The removal of one surface atom as NF3(g) on HfN(100) slab, initially bare, with F surface coverage of 19.6 atoms per square nanometre (surface unit cell of 0.81 nm²) was studied in rev-vdW-DF2//r2SCAN+rVV10 (remark: not checked against measurements; a rebuilt layer, which a real surface needn't reach; an upper bound; the slab may be too thin), where its energy of removal at the most favourable site found, using surface ligands where any are needed equals 16.17 eV.
The reaction Si-N + H2S → Si-SH + H-N of one molecule with one Si-N bond in amorphous SiOCN with 11% H (modelled as Si40O40N18C10H14) (at one 1.74 Å bond picked as typical, with the attacked Si bonded to 3 O and 1 N, and the leaving N to 1 H and 2 Si at angles of 107° and 139° to the bond) was studied in r2SCAN+rVV10 (remark: the glass is a bond-switching model; the attacked bond doesn't fully break), where its calculated Γ-point band gap of the cell at the transition state equals 4.38 eV and its calculated band gap E$_g$ of the simulation cell (Γ point, product) equals 3.96 eV.
SiI$_2$N(C(CH$_3$)(NCH$_3$))(CH$_3$)* → SiIN(C(CH$_3$)(NCH$_3$))(CH$_3$)* + I* over NiSi(010), Ni/Si termination, axes b < a < c was studied in rev-vdW-DF2, where its length of the breaking Si-I bond in the transition state equals 3.35 Å, its imaginary frequency of the transition state (magnitude, rigid slab) equals 4 1/cm, its net QTAIM charge on the adsorbate in the transition state equals -1.52 e and its ΔE$_{ZPE}$‡ for the forward reaction equals -0.01 eV.
A loss peak (mostly the bend of OH bonded to Si) in the infrared difference spectrum (after less before, reacting groups only, field normal to the surface, 20 cm-1 line width) of the step Ta-O-H* + HfCl4 → Ta-O-HfCl3* + HCl (earlier: TaCl5 binds at O-H and loses Cl as HCl, then H2O replaces the grafted group's Cl with OH, releasing HCl (four times)) on α-cristobalite SiO2(101) with 4.9 single silanols per nm² (1.6 nm² cell) was studied in r2SCAN+rVV10 (remark: not checked against measurements; the product may have lower forms), where its lost infrared intensity, normalised to one cell and quoted for a single line of matching height equals 40 km/mol.
An O atom (neighbours Ga at 1.88 Å (which has 4 O), Zn at 1.97 Å (4 O), In at 2.22 Å (5 O), In at 2.33 Å (5 O); 2.85 Å from the defect) at interstitial H (charge -1; as H on metal; nearest metals In at 1.8 Å, Zn at 2.7 Å, In at 2.9 Å, In at 3.3 Å and Ga at 3.3 Å) in amorphous In-Ga-Zn oxide (In:Ga:Zn = 10:1:1) was studied in HSE06 on r2SCAN geometries (remark: such values missed their lab check; a learned potential made the glass; the structure isn't a minimum in HSE06; usually not the lowest form at this charge), where its ¹⁷O C_Q equals -2.74 MHz and its EFG asymmetry parameter η equals 0.32.
Within rev-vdW-DF2//r2SCAN+rVV10, the etch step CCl4(g) → CCl3 (on 1 Si) + Cl (on 1 Si) (CCl4 breaking its C-Cl bond) on Si(111)(2×2) surface reconstructed with adatoms and rest atoms, no adsorbates (surface unit cell of 1.54 nm²) (remark: not checked against measurements) is found to have an E$_{ads}$ before reaction (negative = bound) of -0.60 eV and a reaction energy referenced to the separated reactants of -3.40 eV.
A Hf atom (bonded to 4 O, and to 3 N of the surface) of intact adsorbed Hf(OMe)4 on TiN(111), with a full layer of NH in the places of the next N (coverage 1.08 per nm²) was studied in RPBE ΔSCF on r2SCAN+rVV10 geometries (remark: not checked against measurements; an idealized termination; less sure for a transition metal in a compound), where its core-level Hf 4f7/2 binding-energy shift (relative to Hf bonded to 4 O in gaseous Hf(OMe)4, after adding the adsorbate-free surface's work function) equals -3.20 eV.
Within HSE06 on r2SCAN geometries, an In atom (neighbours O at 2.10, 2.15, 2.16 and 2.23 Å; H at 1.86 Å; nearest metal Zn at 3.10 Å; 1.86 Å from the defect) at an O vacancy holding one H (charge 0; as H on metal; the missing O was bonded to 3 In; nearest metals In at 2.1 Å, In at 2.1 Å, In at 2.2 Å, In at 3.1 Å and Zn at 3.5 Å) in non-crystalline In-Zn oxide of metal composition In:Zn = 5:1 (remark: a learned potential made the glass; the structure isn't a minimum in HSE06; it may ionize in a larger cell; this form is never the stable one in HSE06) is found to have an integrated s spin density within the atom's PAW sphere of 0.009 electrons, a p-projected spin density integrated over the atomic PAW sphere of 0.010 electrons and a n$_d$↑ − n$_d$↓ in the atom's PAW sphere of 0.002 electrons.
Within r2SCAN on HSE06 geometries, the W–Mg complex (W$_{Hf}$–Mg$_{Hf}$) in monoclinic HfO$_2$ (space group P2$_1$/c) (charge -2, spin 1, about C1 symmetry, nucleus: Mg with 6 O at 2.03 to 2.25 Å, part of the defect, 3.16 Å from the atom with the most spin) (remark: the isotropic part lacks core polarization) is found to have an isotropic HFCC of magnesium-25 of -0.92 MHz and a ²⁵Mg axial hyperfine parameter b (A∥ = a + 2b) of -0.14 MHz.
Within PBEsol on HSE06 geometries, Al on Sn's site next to Nb on Sn's site in rutile SnO2 (space group P42/mnm) (charge +1, spin 1/2, about Cs symmetry) is found to have a sum of Al atomic spin populations of -0.01 electrons, a sum of Nb atomic spin populations of 0.00 electrons, a sum of O atomic spin populations of 1.03 electrons and a sum of Sn atomic spin populations of -0.03 electrons.
Si$_2$H$_6$(a) → SiH$_3$SiH$_2$(a) + H(a) on the Mo(321) surface with a preadsorbed fluorine density of 10.8 atoms/nm² (1.11 nm² surface supercell) was studied in RPBE//rev-vdW-DF2 (remark: not checked against measurements; an adsorbate has partly split; an adsorbed state may be short-lived; it may split as it lands), where its reaction energy relative to isolated adsorbed species, without coadsorbate interactions equals -0.42 eV.
Within LAK on r2SCAN geometries, an In atom (bonded to 6 O; 3.95 Å from the defect) at an O vacancy (charge 0; the missing O was bonded to 3 In; nearest metals In at 1.5 Å, In at 2.3 Å, In at 2.8 Å, In at 3.8 Å and In at 3.9 Å) in amorphous In-Ga-Zn oxide (In:Ga:Zn = 4:1:1) (remark: such values missed their lab check, which had only other elements; a learned potential made the glass; includes a lasting rearrangement of the glass) is found to have a ¹¹⁵In NQCC (C_Q) of -95 MHz.
Within LAK on r2SCAN geometries, an O atom (bonded to 2 In and 1 Ga at 1.89 to 2.17 Å) in amorphous In-Ga oxide (In:Ga = 1:2) (defect-free, quenched sample 6) (remark: such values missed their lab check; a learned potential made the glass) is found to have a ¹⁷O C_Q of 4.81 MHz.
The Ta interstitial (Ta$_{i}$) in α-Al$_2$O$_3$ (space group R$\bar{3}$c) was studied in r2SCAN with HSE06 band edges (remark: a lower state may be missing; the guest may have taken a host atom's site; spin-orbit coupling matters here, and is left out; less sure for a partly filled d or f shell; an unsure finite-size correction; the host's gap may be too narrow), where its charge-state transition level (4+/5+) referenced to the VBM equals 3.19 eV.
Within PW6B95-D3(BJ)//ωB97X-D3(BJ), the gas-phase ligand exchange Sc(Me-amd)3 + AlH3 → ScH(Me-amd)2 + AlH2(Me-amd) (Me-amd: N,N'-dimethylacetamidinate) (remark: not checked against measurements) is found to have an enthalpy change of the reaction at 298 K of -12.7 kJ/mol.
Within r2SCAN+rVV10, cation-deficient wurtzite Zn$_{0.67}$Mg$_{0.33}$O with 2.08% of cation sites vacant to compensate Zr on 2.08% of cation sites (zero stress, single Zn$_{30}$Mg$_{16}$ZrO$_{48}$ SQS, homogeneous polarization switching via the nonpolar h-BN-like phase) is found to have a V$_{TS}$ per cation of 22.72 Å³, an axial ratio c/a of the saddle-point configuration of 1.346 and a calculated energy gap (at the transition state) of 2.23 eV.